monolayer PtSe2 on Co(10-10) by r²SCAN+rVV10 with HSE06 band edges (remark: this method failed a lab check: a barrier's change between two contacts, against spectra) => ΦBn 1.08 eV, ΦBp 0.665 eV
Mg(0001) on KBr(001) (rock salt structure) by r²SCAN+rVV10 with HSE06 band edges => ΦBn 2.24 eV
orthorhombic SrNbO₃(010)/hexagonal MoSe₂(0001) interface by r²SCAN+rVV10 with HSE06 band edges (remark: this method failed a lab check: a barrier's change between two metals on one substrate) => ΦBn 0.457 eV, ΦBp 0.945 eV
Fm-3m Al(111) on P-3m1 MgBe2N2(0001), fit 3 by r²SCAN+rVV10 with HSE06 band edges (remark: this method failed a lab check: a barrier's change between two metals on one substrate) => ΦBn 2.54 eV, ΦBp 2.88 eV
P-3m1 Ta2C(01-11) on Amm2 BaTiO3(010) by r²SCAN+rVV10 with HSE06 band edges (remark: this method failed a lab check: a barrier's change between two metals on one substrate) => ΦBn 0.0954 eV, ΦBp 3.42 eV
monolayer GeS in contact with WSi₂(110) by r²SCAN+rVV10 with HSE06 band edges (remark: the sheet didn't stay whole; this method failed a lab check: a barrier's change between two contacts, against spectra) => ΦBn 0.899 eV, ΦBp 1.50 eV
Zn(0001) on SiO2(110) (rutile structure) by r²SCAN+rVV10 with HSE06 band edges => ΦBn 2.26 eV
orthorhombic IrGe(001)/tetragonal HfO₂(001) interface by r²SCAN+rVV10 with HSE06 band edges (remark: this method failed a lab check: a barrier's change between two metals on one substrate) => ΦBn 1.91 eV, ΦBp 4.40 eV
ErSi deposited on Ge(111) by r²SCAN with HSE06 band edges (remark: 4f levels left out) => ΦBn 0.490 eV, ΦBp 0.163 eV
Im-3m Na(111) on P63/mmc LiNbO2(0001) by r²SCAN+rVV10 with HSE06 band edges (remark: this method failed a lab check: a barrier's change between two metals on one substrate) => ΦBn 1.42 eV, ΦBp 0.938 eV
cubic PtIn₂(111)/trigonal SnSe₂(0001) interface by r²SCAN+rVV10 with HSE06 band edges (remark: this method failed a lab check: a barrier's change between two metals on one substrate) => ΦBn 0.166 eV, ΦBp 1.10 eV
tetragonal Ti₅Si₄(100)/rhombohedral NaTmS₂(0001) interface by r²SCAN+rVV10 with HSE06 band edges (remark: this method failed a lab check: a barrier's change between two metals on one substrate; 4f levels left out) => ΦBn 0.670 eV, ΦBp 2.50 eV
ScSi deposited on CdTe(001) by r²SCAN with HSE06 band edges (remark: this method failed a lab check: a barrier's change between two contacts on one III–V crystal; this method failed a lab check: a barrier's change between two nitrides or other such compounds on Si or Ge) => ΦBn 0.219 eV, ΦBp 1.02 eV
TiAl(101) on ZrO2(110) (polar orthorhombic hafnia structure) by r²SCAN+rVV10 with HSE06 band edges => ΦBn 1.38 eV
orthorhombic Nb₅B₆(010)/monoclinic La₂SiO₅(010) interface, lattice match 2 by r²SCAN+rVV10 with HSE06 band edges (remark: this method failed a lab check: a barrier's change between two metals on one substrate) => ΦBn 1.28 eV, ΦBp 4.96 eV
cubic NiSi₂(110)/tetragonal BaTiO₃(100) interface by r²SCAN+rVV10 with HSE06 band edges (remark: this method failed a lab check: a barrier's change between two metals on one substrate) => ΦBn 0.199 eV, ΦBp 3.09 eV
Ta deposited on InAs(100) by r²SCAN with HSE06 band edges (remark: this method failed a lab check: a barrier's change between two contacts on one III–V crystal; this method failed a lab check: a barrier's change between two nitrides or other such compounds on Si or Ge) => ΦBn -0.473 eV, ΦBp 0.723 eV
Ti5Si3 on Si(110), with segregated In by r²SCAN with HSE06 band edges (remark: this method failed a lab check: a barrier's change on adding atoms) => ΦBn 0.309 eV, ΦBp 0.810 eV
Au on BAs(110) by r²SCAN with HSE06 band edges (remark: this method failed a lab check: a barrier's change between two contacts on one III–V crystal; this method failed a lab check: a barrier's change between two nitrides or other such compounds on Si or Ge) => ΦBn 1.30 eV, ΦBp 0.464 eV
tetragonal Pa(110)/trigonal PtS₂(0001) interface by r²SCAN+rVV10 with HSE06 band edges (remark: this method failed a lab check: a barrier's change between two metals on one substrate) => ΦBn 0.573 eV, ΦBp 0.627 eV
cubic K(110)/monoclinic ZnSiO₃(010) interface by r²SCAN+rVV10 with HSE06 band edges (remark: this method failed a lab check: a barrier's change between two metals on one substrate) => ΦBn 1.01 eV, ΦBp 4.54 eV
hexagonal Ta₃AlC₂(0001)/cubic CoCr₂O₄(111) interface by r²SCAN+rVV10 with HSE06 band edges (remark: this method failed a lab check: a barrier's change between two metals on one substrate) => ΦBn 1.72 eV, ΦBp 2.13 eV
monolayer GaTe in contact with ZrSiSe by r²SCAN+rVV10 with HSE06 band edges (remark: this method failed a lab check: a barrier's change between two contacts, against spectra) => ΦBn 1.34 eV, ΦBp 0.779 eV
Os(0001) on LiCl(110) (rock salt structure) by r²SCAN+rVV10 with HSE06 band edges => ΦBn 3.94 eV
monolayer MoTe2 on PtTe by r²SCAN+rVV10 with HSE06 band edges (remark: this method failed a lab check: a barrier's change between two contacts, against spectra) => ΦBn 0.947 eV, ΦBp 0.429 eV
W on CdTe(001) by r²SCAN with HSE06 band edges (remark: this method failed a lab check: a barrier's change between two contacts on one III–V crystal; this method failed a lab check: a barrier's change between two nitrides or other such compounds on Si or Ge) => ΦBn 0.701 eV, ΦBp 0.542 eV; vs experiment: W on CdTe: Schottky barrier for holes 1.05 eV
MoSi2 on Si(110) by r²SCAN with HSE06 band edges => ΦBn 0.549 eV, ΦBp 0.570 eV; vs experiment: MoSi2 on Si: Schottky barrier for electrons 0.55 eV (n-type, silicide contact), Schottky barrier for holes 0.55 eV (p-type)
monolayer ZrS₂ in contact with Pt(111) by r²SCAN+rVV10 with HSE06 band edges (remark: this method failed a lab check: a barrier's change between two contacts, against spectra) => ΦBn 0.758 eV, ΦBp 1.23 eV
cubic Co(100)/orthorhombic AlGaN₂(010) [wurtzite (10-10)] interface by r²SCAN+rVV10 with HSE06 band edges (remark: this method failed a lab check: a barrier's change between two metals on one substrate) => ΦBn 2.07 eV, ΦBp 2.32 eV
Zr₅Si₃ deposited on GaP(100) by r²SCAN with HSE06 band edges (remark: this method failed a lab check: a barrier's change between two contacts on one III–V crystal; this method failed a lab check: a barrier's change between two nitrides or other such compounds on Si or Ge) => ΦBn 1.12 eV, ΦBp 1.12 eV
NiSi2 on CdZnTe2(001) by r²SCAN with HSE06 band edges (remark: this method failed a lab check: a barrier's change between two contacts on one III–V crystal; this method failed a lab check: a barrier's change between two nitrides or other such compounds on Si or Ge) => ΦBn 0.685 eV, ΦBp 0.792 eV
cubic Pt(100)/rhombohedral NaRhO₂(10-14) interface by r²SCAN+rVV10 with HSE06 band edges (remark: this method failed a lab check: a barrier's change between two metals on one substrate) => ΦBn 2.08 eV, ΦBp 1.16 eV